Simulation summary

crystal & space group & case & functional & remark & three-axis average of the transverse orbital MR at a field-mean free path product of 100 T nm [%] & three-axis average of the transverse orbital MR at a field-mean free path product of 1000 T nm [%] & longitudinal Lorentz-force magnetoresistance Δρ/ρ0 (three-axis mean, B × mean free path = 100 T nm) [%] & longitudinal Lorentz-force magnetoresistance Δρ/ρ0 (three-axis mean, B × mean free path = 1000 T nm) [%] \\
\hline
full-Heusler Ni2ZrGa & - & r2SCAN structure & LAK + Boltzmann transport with a constant mean free path & not checked against measurements; the lattice has imaginary phonons at 295 K in one or more functionals & 1.4 & 39 & 1.0 & 15 \\
ZrAu3 & #59 & r2SCAN structure, axes a < c < b & HSE06 + Boltzmann transport with a constant mean free path & not checked against measurements & 1.8 & 39 & 1.0 & 16 \\
Heusler LiAg2In & - & r2SCAN structure & HSE06 + Boltzmann transport with a constant mean free path & not checked against measurements & 0.87 & 21 & 0.30 & 9.5 \\
Cu2SnTe3 & #44 & r2SCAN structure, axes a < c < b & r2SCAN + SOC + Boltzmann transport with a constant mean free path & not checked against measurements; without dispersion, so weakly bound layers or chains may lie too far apart; its Fermi surface is small, so slight doping could change this greatly; it has a gap, or nearly one, in some functional, so may be no metal & 2.5 & 130 & 0.47 & 6.3 \\
NaGe6As6 & C2/m & r2SCAN structure, axes b < c < a & r2SCAN + SOC + Boltzmann transport with a constant mean free path & not checked against measurements & 2.0 & 60 & 0.96 & 22 \\
MgCu2 & #227 & r2SCAN structure & LAK + Boltzmann transport with a constant mean free path & not checked against measurements & 3.3 & 55 & 1.4 & 24 \\
AuPb3 & #121 & r2SCAN structure & HSE06 + Boltzmann transport with a constant mean free path & not checked against measurements & 6.3 & 110 & 3.5 & 42 \\
Lu2Cu2In & #127 & r2SCAN structure & HSE06 + Boltzmann transport with a constant mean free path & not checked against measurements & 3.3 & 48 & 1.2 & 18 \\